compound	space group	case	functional	calculated E$_{g}$ (direct) [eV]	experimental value
calcite-type aluminium orthoborate	-	-	HSE06@PBE	8.102	-
LaYAl$_{2}$O$_{6}$	I$\bar{4}$2m	+3% biaxial strain in the (001) plane	DFT (PBE)	3.913	-
ordered In$_{0.25}$Ga$_{0.5}$Al$_{0.25}$P	Cm	-	HSE06@PBE	2.215	-
In2Ga3As5	C2	-	hybrid DFT (HSE06)	0.585	Ga0.6In0.4As (alloy, F-43m): band gap = 0.9 eV (polycrystal, direct, n-type, extrapolated to 0 K, optical absorption)